| crystal | space group | case | method | remark | result |
|---|---|---|---|---|---|
| Mg3In2SnO8 | Cm | neutral O vacancy (site 5 of 8), 28-atom cell | DFT-PBEsol | - | theoretical gap between filled and empty levels 0.361 eV |
| InGaAl3N5 | Cm | V_Al^{×} center (site 3 of 3), simulation box of 30 atoms | DSH | - | theoretical gap between filled and empty levels 1.343 eV; net spin moment of the cell 3 μB; largest spin moment on one atom 0.617 μB |
| Pb6Sn2Se3Te5 | Amm2 | Pb_i^{×} center, simulation box of 32 atoms | hybrid DFT (HSE06) | - | theoretical gap between filled and empty levels 0.000 eV |
| InAlAsSb | P-4m2 | neutral As vacancy, 32-atom cell | DFT (r2SCAN) | - | theoretical gap between filled and empty levels 0.000 eV |
| LaZnSbS | R-3m | - | optPBE-vdW | - | theoretical gap between filled and empty levels 0.000 eV |
| Tl2Po | P3 | Sb_Po center (site 1 of 3), dopant: Sb, 11.1% | r2SCAN+rVV10 | doubtful: the moment doesn't fit the electron count, so bands are partly filled on this k-mesh | theoretical gap between filled and empty levels 0.000 eV |
| beta-gallium monoselenide | P63/mmc | Na_Se center, 1 out of 16 | HSE06+D3(BJ) | - | theoretical gap between filled and empty levels 0.000 eV |
| YBiO3 | C2/c | Sn substituting for Bi, 1 in 8 | hybrid DFT (HSE06) | - | theoretical gap between filled and empty levels 1.611 eV; net spin moment of the cell 1 μB; largest spin moment on one atom 0.139 μB |
| SrBi2O4 | C2/m | As_O center (site 3 of 4), 1 out of 16 | HSE06+D3(BJ) | - | theoretical gap between filled and empty levels 0.993 eV; net spin moment of the cell 1 μB; largest spin moment on one atom 0.468 μB |
| VP2O7 | P1 | - | optB88-vdW | - | theoretical gap between filled and empty levels 1.333 eV |
| ScPSe | P4/nmm | As_P center, dopant: As, 12.5% | DFT-PBEsol | - | theoretical gap between filled and empty levels 0.000 eV |
| Ag3PtF7 | Cm | V_F^{×} center (site 2 of 5), simulation box of 33 atoms | hybrid DFT (HSE06) | - | theoretical gap between filled and empty levels 1.435 eV; net spin moment of the cell 1 μB; largest spin moment on one atom 0.437 μB |
| PbCO2Cl | C2/m | Te substituting for Cl, 1 in 8 | DD-RSH-CAM | - | theoretical gap between filled and empty levels 2.116 eV; net spin moment of the cell 1 μB; largest spin moment on one atom 0.652 μB |
| stannite copper cadmium germanium selenide | I-42m | Ru_Cu center, dopant: Ru, 25% | DFT (LDA) | - | theoretical gap between filled and empty levels 0.000 eV |
| SnPtSe4 | P-3m1 | V_Se^{×} center (site 1 of 4), simulation box of 48 atoms | HSE06+D3(BJ) | - | theoretical gap between filled and empty levels 0.047 eV |
| CdSe | Fm-3m | Mg substituting for Cd, 1 in 27 | r2SCAN+D4 | - | theoretical gap between filled and empty levels 0.084 eV |
| PtTeCl2 | P21/m | Bi substituting for Pt, 1 in 8 | rVV10 | - | theoretical gap between filled and empty levels 0.167 eV |
| Ge2Sb4S3Te5 | Cm | Br_S center (site 1 of 3), 1 out of 9 | hybrid DFT (HSE06) | - | theoretical gap between filled and empty levels 0.000 eV |
| Hf3Ti2Se10 | P-3m1 | I_Se center (site 3 of 5), 1 out of 30 | SCAN+rVV10 | - | theoretical gap between filled and empty levels 0.000 eV |
| In2GaAl3Sb6 | P1 | - | DFT (LDA) | - | theoretical gap between filled and empty levels 0.413 eV |
| InGa5As4Sb2 | P3m1 | As_Ga^{×} center (site 2 of 5), simulation box of 36 atoms | DFT (r2SCAN) | - | theoretical gap between filled and empty levels 0.000 eV |
| Ge5C | P-3m1 | Ge_i^{×} center, simulation box of 36 atoms | GFN1-xTB (tight binding) | - | theoretical gap between filled and empty levels 0.000 eV |
| germanium-III | - | Te_Ge center (site 2 of 2), dopant: Te, 4.17% | TM | - | theoretical gap between filled and empty levels 0.000 eV |
| Al6As5Sb | Pmm2 | Sb_i^{×} center, simulation box of 48 atoms | DFT-PBEsol | - | theoretical gap between filled and empty levels 0.000 eV |
| herzenbergite (stannous sulfide) | - | Rh_Sn center, 1 out of 16 | DFT-PBEsol | - | theoretical gap between filled and empty levels 0.000 eV |
| YTl2BiS4 | P2/m | Sn_Bi center, 1 out of 4 | WC | - | theoretical gap between filled and empty levels 0.000 eV |
| pilsenite (Bi4Te3) | - | Br_Te center (6-fold site), 1 out of 12 | hybrid DFT (HSE06) | - | theoretical gap between filled and empty levels 0.000 eV |
| rock-salt stannous selenide | Fm-3m | - | N12 | - | theoretical gap between filled and empty levels 0.089 eV |
| InGaNAs | Pmc21 | Si_N center, 1 out of 8 | r2SCAN+D4 | - | theoretical gap between filled and empty levels 0.000 eV |
| Ga3Al5P4As4 | R3m | V_As^{×} center (next to 1 Al and 3 Ga), simulation box of 48 atoms | hybrid DFT (HSE06) | - | theoretical gap between filled and empty levels 0.000 eV |
| GaB2P3 | Cm | S_P center (site 2 of 6), 1 out of 12 | DFT-PBEsol | - | theoretical gap between filled and empty levels 0.000 eV |
| Cd3Zn4Te7 | R3m | Ag_Cd center (site 2 of 3), 1 out of 9 | hybrid DFT (HSE06) | - | theoretical gap between filled and empty levels 0.000 eV |